| Compound | Symmetry | System | Functional | Remark | Result |
|---|---|---|---|---|---|
| Yb2SO | P4/mmm | - | DFT-PBEsol | 4f levels left out | hole mass (harmonic mean over directions) 0.472 m_e |
| AgCrHfS4 | P2/m | +1.6% [100] uniaxial strain | DFT-PBE | - | calculated band gap 0.2 eV |
| CaCr4S8 | R-3m | no spin | DFT-PBEsol | - | lattice constant a 6.146 Å; lattice constant c 21.50 Å; density 3.575 g/cm³; mean distance to the nearest neighbour 2.326 Å |
| ScB2AlN4 | P-42m | - | DFT-PBEsol | - | bulk modulus 236 GPa |